## BN [F-43m], C on B's site next to a vacancy of B, charge -1, spin 1/2, about Cs symmetry, nucleus: N with 3 B at 1.51 to 1.52 Å, with the most spin
r²SCAN on HSE06 geometries results
quadrupole coupling eQVzz/h of ¹⁴N: 1.88 MHz
net spin on the atom (in its Voronoi cell): 0.592 electrons